## BaAg2O2 (I4_1/amd, tetragonal), carbon incorporated on the oxygen sublattice
r2SCAN with HSE06 band edges results
charge-state transition level (0/-) referenced to the VBM: 2.27 eV
charge-state transition level (0/-) under the CBM: 0.79 eV
charge-state transition level (-/2-) referenced to the VBM: 2.70 eV
charge-state transition level (-/2-) under the CBM: 0.36 eV

## Y5Ge3C(0001) surface (P6_3/mcm, hexagonal), outermost layer a half-occupied layer of Y2C, subsurface Y3Ge3
r2SCAN results
surface energy σ: 1.07 J/m²

## BaYGa (Cmcm)
r2SCAN+rVV10 results
formation enthalpy: -0.41 eV per atom

## BaAgZn (P-6m2), (10-11) surface, ending in Zn over Ba
r2SCAN results
WF: 2.63 eV